RbCs$_2$Sb$_2$Cl$_9$ (space group P$\bar{3}$m1); r²SCAN+rVV10; electron occupation of the 5p subshell per cesium atom 6.0; band center ε_5p − E$_{VBM}$ of occupied Cs states -7.72 eV; electron occupation of the 4p subshell per rubidium atom 6.0; band center ε_4p − E$_{VBM}$ of occupied Rb states -10.72 eV; electron occupation of the 5s subshell per antimony atom 1.9; band center ε_5s − E$_{VBM}$ of occupied Sb states -7.74 eV
YCoC (space group P4/mmm); r2SCAN meta-GGA; distance between the nearest cobalt and carbon atoms 1.81 Å; distance between the nearest yttrium and carbon atoms 2.52 Å
Pd$_2$Sr$_2$Ba (space group P4/mbm); r2SCAN meta-GGA; reflectance at 450 nm 42 %; reflectance at 550 nm 50 %; reflectance at 633 nm 48 %; reflectance at 650 nm 48 %
AuCu3-type UGe$_3$ (space group Pm$\bar{3}$m); r2SCAN meta-GGA; formation energy from the elements -0.32 eV atom⁻¹ [measured: formation enthalpy = -25.5 kcal/mol, or -0.276 eV/atom (298 K)]
Ga$_4$PtRhY$_2$ (space group Amm2); r2SCAN meta-GGA; K$_0$ 111 GPa
cubic inverse perovskite SnBa$_3$N; r²SCAN+rVV10; reflectance at 450 nm 32 %; reflectance at 550 nm 30 %; reflectance at 633 nm 29 %; reflectance at 650 nm 29 %
montroydite (HgO) (space group Pnma); r²SCAN+rVV10; mean Bader basin volume V$_{Bader}$ of Hg 19.8 Å³; mean Bader basin volume V$_{Bader}$ of O 12.2 Å³
PdAlO2 (space group P63/mmc); r2SCAN meta-GGA; distance between the nearest aluminum and oxygen atoms 1.89 Å; distance between the nearest palladium and oxygen atoms 2.03 Å